- MgI₂ in R3̄m, #166, 2D slab, 2L: r2SCAN+rVV10 cleavage energy 0.19 J m-2
- Ta₃RhCo₈ in P2/m, #10, vanadium at the Ta position (next to 12 Co), 1/6 substitution: GGA-PBEsol substitution energy 0.47 eV
- InAl₃As₃Sb(010) surface in Cm, #8, thickness t = 4.2 Å: PET-MAD-S 1.6+D3(BJ) (machine-learned potential) specific surface energy 0.68 J m-2
- AgSi₂Bi₂As in Cc, #9: OFR2 electronic DOS in a window of about ±0.4 eV centered on the Fermi energy 0.254 states/eV per atom
- PtSeTe in C2/m, (010) surface, 8.0 Å film: GGA-PBEsol specific surface energy 0.93 J m-2
- AuAlSe₂ in C2/m, #12: HISS Hill shear modulus 25.75 GPa, Young's modulus (Voigt–Reuss–Hill average) 69.13 GPa, ν (Hill average) 0.342, longitudinal wave velocity of the polycrystalline aggregate 3.917 km/s, aggregate shear-wave velocity V_S 1.918 km/s, elastic-constant Debye temperature T_D 226.7 K
- MgCd₂HgTe₄ in I4̄2m, #121, Ga at the Hg position (Ga_Hg), 1/4 substitution: r2SCAN50 largest on-site spin moment 0.258 μB
- Hf₂Zr₂WC₅ in R3m, #160, Na at the Hf position (Na_Hf) (site 2 of 2), 1/6 substitution: GGA-PBEsol substitution energy 7.28 eV
- fergusonite YNbO₄, vanadium at the Y position, 1/8 substitution: r²SCAN total magnetization of the cell 2 μB, largest on-site spin moment 1.718 μB
- HfSSe in P1, #1, As at the Se position (As_Se) (site 1 of 5), 1/10 substitution: r2SCAN+D3(BJ)-ATM (remark: doubtful) total magnetization of the cell 0.222 μB, largest on-site spin moment 0.066 μB
- Ag2Cu5 in R-3m: r2SCAN+D3(BJ)-ATM electronic DOS in a window of about ±0.2 eV centered on the Fermi energy 0.274 states/eV per atom
- Sc₃RuAl₂ in P4/mmm, #123, neutral Sc antisite on the Al site (Sc_Al), 24 atoms per supercell, pure elements as reference: GGA-PBEsol defect formation energy 1.58 eV
- NbW3S4Se4 in P-6m2, neutral W-on-Se antisite (site 2 of 2), 36-atom cell: rev-vdW-DF2 electronic DOS in a window of about ±0.4 eV centered on the Fermi energy 0.325 states/eV per atom
- MgHfZrAg in P4mm, #99: HSE electronic DOS in a window of about ±0.2 eV centered on the Fermi energy 0.279 states/eV per atom, mean Fermi velocity ⟨v_F⟩ 6.471 10⁵ m/s
- TaRuRh₂ in P4/mmm, #123, neutral Ru antisite on the Ta site (Ru_Ta), 32-atom host supercell: HSE12s electronic DOS in a window of about ±0.4 eV centered on the Fermi energy 0.470 states/eV per atom
- Na3Pb2Cl8 in P-1: MS1 (remark: doubtful: it includes the strain energy of another functional's geometry) enthalpy of formation -1.37 eV atom⁻¹
- NbRu2Fe in P4/mmm, (110) surface, 6.6 Å film: r²SCAN net magnetic moment μ 1.04 μ_B/atom
- Ba₂Sn₂S₃O₃ in Fmmm, #69: SevenNet-l3i5 (machine-learned potential) (remark: doubtful: the cell and its end members may not have kept one structure) mixing enthalpy with respect to Pm3̄m BaSnO₃ and Pm3̄m BaSnS₃ 153.7 meV atom⁻¹
- Nb₃Au₂ in I4/mmm, #139: r2SCAN+SOC electronic DOS in a window of about ±0.4 eV centered on the Fermi energy 0.632 states/eV per atom
- NpOS in P4/nmm, #129, As at the S position (As_S), 1/8 substitution: GGA-PBEsol total magnetization of the cell 23 μB, largest on-site spin moment 2.649 μB
- Sc2GeTe4 in P-1, (001) surface, 19.2 Å film: HSE03+SOC (remark: doubtful: it includes the strain energy of another functional's geometry) specific surface energy 0.85 J m-2
- Pt₂AuTe₃ in P3̄m1, #164, S at the Te position (S_Te), 1/18 substitution: optPBE-vdW electronic DOS in a window of about ±0.4 eV centered on the Fermi energy 0.402 states/eV per atom
- TiTa₂VC₃ in R3m, #160, N at the C position (N_C) (next to 3 Ta and 3 V), 1/12 substitution: r²SCAN lattice parameter a 3.064 angstrom, cell length c 29.72 angstrom, ⟨d⟩ from the doped site to its 6 NNs 2.112 angstrom, relative change in volume per atom -0.321 %
- Co4GaSe8 in F-43m: GGA-PBEsol electronic DOS in a window of about ±0.4 eV centered on the Fermi energy 0.596 states/eV per atom, Hill shear modulus 14.52 GPa, Young's modulus (Voigt–Reuss–Hill average) 40.73 GPa, elastic stiffness coefficient c11 92.82 GPa, elastic stiffness coefficient c12 57.87 GPa, elastic stiffness coefficient c44 12.83 GPa
- CrF₅ in Pbcm, #57, Mn at the Cr position (Mn_Cr), 1/4 substitution: rVV10 substitution energy 1.43 eV
- CaAuCu₄ in F4̄3m, #216: vdW-DF-cx electronic DOS in a window of about ±0.4 eV centered on the Fermi energy 0.410 states/eV per atom
- La₅Se₄S(110) surface in I4/mmm, #139, thickness t = 6.0 Å: mBEEF electronic DOS in a window of about ±0.2 eV centered on the Fermi energy 0.438 states/eV per atom
- Pt₅AgZn₆ in Cmmm, #65: WC electronic DOS in a window of about ±0.4 eV centered on the Fermi energy 0.229 states/eV per atom
- La6SnO12 in R-3, neutral O vacancy (next to 1 Sn), 38-atom cell: HSE electronic DOS in a window of about ±0.4 eV centered on the Fermi energy 0.716 states/eV per atom
- VMn₂Se₃ in Pm, #6: vdW-DF2 largest on-site spin moment 3.557 μB
- W3MoCr2 in P4/mmm: GGA-PBEsol electronic DOS in a window of about ±0.2 eV centered on the Fermi energy 0.569 states/eV per atom
- Ca₂Cu₃Ge in P6₃/mmc, #194, Sn at the Ge position (Sn_Ge), 1/6 substitution: HISS electronic DOS in a window of about ±0.4 eV centered on the Fermi energy 0.329 states/eV per atom